Calculated properties

GFN1-xTB (tight binding) run on indium gallium aluminum phosphide InGaAlP3 (P3m1, No. 156), under uniaxial strain of -0.75% in the [1-100] direction (remark: without LO-TO splitting) finished: highest zone-center phonon = 389 cm-1
PBE run on GeSiC2 (P-4m2, No. 115) (remark: without LO-TO splitting) finished: highest zone-center phonon = 762 cm-1
LDA run on GeTiO4 (Cmmm, No. 65) (remark: doubtful: it includes the strain energy of another functional's geometry) finished: formation energy = -2.7 eV/atom
PET-OMat-S (machine-learned potential) run on Ta3Ti5Si8 (Pmm2) finished: formation energy = -0.4 eV/atom